Computed values

Q: What does SevenNet-0 (machine-learned potential) give for CoScZn (space group No. 74) ((100)-plane biaxial strain: +2%)?
A: The cell volume per atom is 15 Å3/atom.

Task: estimate the rev-vdW-DF2 result for Sc2AsTe (space group P63/mmc) (remark: doubtful: it includes the strain energy of another functional's geometry).
Answer: formation energy -1.4 eV per atom